Calculated properties

crystal & case & theory & remark & maximum total electron ionization cross section σ$_{max}$ [Å²] & electron energy at the ionization cross section maximum [eV] \\
\hline
gaseous Mo(NtBu)2H2 & name: bis(tert-butylimido)dihydridomolybdenum & binary-encounter-Bethe (BEB) theory on G0W0 levels//ωB97X-D3(BJ) & not checked against measurements & 33.9 & 72 \\
gaseous LuS & name: lutetium monosulfide & binary-encounter-Bethe (BEB) theory on G0W0 levels//ωB97X-D3(BJ) & not checked against measurements & 10.6 & 56 \\
gaseous Ag(PH3) & name: (phosphine)silver & binary-encounter-Bethe (BEB) theory on G0W0 levels//ωB97X-D3(BJ) & not checked against measurements & 11.7 & 66 \\
gaseous ScCl3(NH3) & name: amminetrichloroscandium & binary-encounter-Bethe (BEB) theory on G0W0 levels//ωB97X-D3(BJ) & not checked against measurements & 17.1 & 70 \\